DFT results

crystal  symmetry  system  theory  remark  dipole moment per step-edge period μ$_{step}$ (positive for a work function decrease) [D]
Co  Fm-3m  B step (close-packed, with a triangular microfacet) on the (111) surface, unreconstructed, one layer high, from the vicinal (221) surface with terraces 7.1 Å wide  r²SCAN+rVV10 on rescaled PBEsol geometries  such dipoles came out smaller than the few measured ones  0.211
TiN (titanium nitride)  Fm$\bar{3}$m, #225  close-packed B-type step (triangular microfacet) on the Ti-terminated (111) surface, unreconstructed, one layer high, from the vicinal (221) surface with terraces 8.6 Å wide, lowest-energy edge termination in PBEsol at midway chemical potentials, whose least coordinated atom is Ti with 3 neighbours, with 0.67 more N atoms per period than the crystal and its terraces would have  DFT (PBEsol)  such dipoles came out smaller than the few measured ones  0.413
Ni  Fm-3m  step along [011] on the (100) surface, unreconstructed, one layer high, from the vicinal (7 -1 1) surface with terraces 8.6 Å wide  LDA on rescaled PBEsol geometries  such dipoles came out smaller than the few measured ones  0.069